Simulation summary

Calculations on Li2NaInI4 (P2/m) with DFT-r2SCAN yield an average of the 6 shortest interatomic distances from the Li site of 3.078 Å. With DFT-r2SCAN, we obtain for LiNaZnS2 (C2/c) an average of the 6 shortest interatomic distances from the Li site of 2.641 Å.